Simulation summary

The neutral Fe vacancy (next to 6 Co and 6 Ni) in tetragonal Fe3Co4Ni5 (space group P-4m2) (48 atoms/cell) was studied in PBEsol, where its mean radial displacement of the defect's first coordination shell (positive outward) equals -0.037 Å and its maximum atomic displacement in the host lattice equals 0.056 Å.

Within HSE06@PBE, the (10-10) surface of ZnTe (space group P63mc) (7.4 Å film) is found to have a calculated band-gap energy of 2.25 eV. In experiments on bulk ZnTe (F-43m), the band gap is 2.2 eV (approximate).

Within PET-OMat-S (machine-learned potential), monoclinic Cr2AgS4 (space group C2/m) (remark: without LO-TO splitting) is found to have a highest Γ-point phonon frequency of 319 cm⁻¹.

Within HSE06, orthorhombic barium chromate(001) surface (space group Cmcm) (11.9-Å-thick slab) is found to have a conduction band minimum below the vacuum level of 3.85 eV.

Within r2SCAN, neutral Pt on the As site in hexagonal CaPtAs (space group P-6m2) (24-atom supercell, referenced to the pure elements) is found to have a formation energy of 1.68 eV.

Within PBEsol, the neutral Cu vacancy in rhombohedral Cu2Cr3SbSe8 (space group R-3m) (28 atoms/cell) is found to have an electronic density of states near the Fermi level (within about 0.4 eV) of 0.444 states/eV per atom, a spin polarization near the Fermi level of 42.62 %, a total magnetic moment per cell of 15.07 Bohr magnetons and a maximum atom-resolved spin moment of 2.679 Bohr magnetons.

P substituting for Si (site 8 of 13) in GeSi13 (space group Cm) (7.69% P) was studied in LDA, where its calculated max. energy gap near EF equals 0.281 eV and its calculated electronic gap between occupied and empty levels equals 0.000 eV.

Within r2SCAN, P substituting for S (4-fold site) in MgV4S8 (space group F-43m) (1 in 32) is found to have a substitution energy E_sub of 2.34 eV.

tetragonal NiBi2O6(001) surface (space group P4_2/mnm) (19.5-Å-thick slab) was studied in SOGGA, where its E_vac − EF equals 5.17 eV.

Neutral vanadium on the Mg site (site 3 of 3) in tetragonal Mg6VFeO8 (space group P4/mmm) (32 atoms/cell) was studied in r2SCAN (remark: doubtful: the cells may differ in a second way, such as a distortion that only some of them made, so their differences needn't come from the stated change), where its electronic density of states near the Fermi level (within about 0.4 eV) equals 0.190 states/eV per atom and its spin polarization near the Fermi level equals 32.12 %.

Cu substituting for Co (site 2 of 2) in Rh3Co4 (space group I4/mmm) (1 in 20) was studied in BEEF-vdW, where its electronic density of states near the Fermi level (within about 0.4 eV) equals 1.331 states/eV per atom, its spin polarization near the Fermi level equals -24.82 %, its total magnetic moment per cell equals 37.64 Bohr magnetons and its maximum atom-resolved spin moment equals 1.754 Bohr magnetons.

rhombohedral IrRh4(10-11) surface (space group R-3m) (9.3-Å-thick slab) was studied in N12 (remark: doubtful: it includes the strain energy of another functional's geometry), where its surface energy per unit area equals 2.69 J/m2.

Within MACE-MPA-0 (machine-learned potential), tetragonal Hf5Ru4Ni (space group P4/mmm) (remark: without LO-TO splitting) is found to have a highest Γ-point phonon frequency of 200 cm⁻¹.

Within r²SCAN+SOC, trigonal RuCu2Al6(11-20) surface (space group P-3m1) (8.1-Å-thick slab) (remark: doubtful: it includes the strain energy of another functional's geometry) is found to have a surface energy per unit area of 1.47 J/m2.

Within HSE03, orthorhombic Cd2OSe(100) surface (space group Pnma) (12.0-Å-thick slab) is found to have a calculated band-gap energy of 0.78 eV.

orthorhombic Ti2VO6(100) surface (space group Pnnm) (9.3-Å-thick slab) was studied in HSE12s (remark: doubtful: the run may have ended in a false, metastable or unconverged electronic or spin state), where its maximum atom-resolved spin moment equals 1.582 Bohr magnetons.

Neutral Ni on the Sn site in hexagonal Y6NiSn2 (space group P-62m) (27 atoms/cell) was studied in r2SCAN (remark: doubtful), where its total magnetic moment per cell equals 9.412 Bohr magnetons.

Substitutional Al on the Ga site in orthorhombic Ti4GaN2 (space group Cmcm) (on 1 of 6 sublattice sites) was studied in SevenNet-0 (machine-learned potential), where its substitution energy E_sub equals 0.39 eV.

Within HSE06, orthorhombic Pd4Sn(100) surface (space group Fdd2) (9.6-Å-thick slab) (remark: doubtful: the cells may differ in a second way, such as a distortion that only some of them made, so their differences needn't come from the stated change) is found to have an electronic density of states near the Fermi level (within about 0.2 eV) of 0.363 states/eV per atom.

Within r2SCAN, neutral Ag on the Pd site in tetragonal CaPd2Ag4 (space group I4/mmm) (28 atoms/cell) is found to have an electronic density of states near the Fermi level (within about 0.4 eV) of 0.299 states/eV per atom.

Substitutional Zn on the W site in wolframite-type magnesium tungstate (on 1 of 4 sublattice sites) was studied in OFR2, where its total magnetic moment per cell equals 4 Bohr magnetons and its maximum atom-resolved spin moment equals 0.754 Bohr magnetons.

tetragonal Y2Sc3In2N7 (space group I4mm) was studied in PET-MAD-S 1.6 (machine-learned potential), where its bulk modulus B0 equals 165 GPa.

Within rVV10, a 2D sheet of monoclinic NbS2Br2 (space group C2/m) (thickness of 2 layers) is found to have an E_vac − E_VBM of 5.67 eV.

Within r2SCAN, substitutional Bi on the Zr site (site 1 of 2) in orthorhombic Zr3TiO8 (space group Cmmm) (on 1 of 6 sublattice sites) (remark: doubtful) is found to have a total magnetic moment per cell of 0.500 Bohr magnetons and a maximum atom-resolved spin moment of 0.081 Bohr magnetons.